DFT results

When an ordered monolayer of the thiol C11H24OS (R-SH → RS* + H*, R = 11-hydroxyundecyl, H* on a surface anion) on pristine (101) face of TiO2 in the anatase structure (coverage 3.45 molecules nm⁻², 2 per surface cell) is calculated with optB88-vdW on rev-vdW-DF2 geometries (remark: not checked against measurements; protons moved, so the layer isn't quite the equation's product), the reaction energy per molecule (from the uncoated surface and the gas, negative if favourable) is -2.11 eV.

When an ordered monolayer of the carboxylic acid C5H10O2 (R-COOH → RCOO* + ½ H2, R = butyl) on pristine Cu(100) (coverage 3.94 molecules nm⁻², 1 per surface cell) is calculated with r2SCAN+rVV10 on rev-vdW-DF2 geometries (remark: not checked against measurements), the reaction energy per molecule (from the uncoated surface and the gas, negative if favourable) is -1.49 eV and the work function of the uncoated surface is 4.66 eV.